lithium palladium aluminum fluoride (LiPdAlF$_{6}$) in No. 163 by DFT-r2SCAN => magnetic moment 0.00 μB per atom
LiAlSi$_{2}$O$_{6}$ in No. 42 by DFT-r2SCAN => magnetic moment 0.00 μB per atom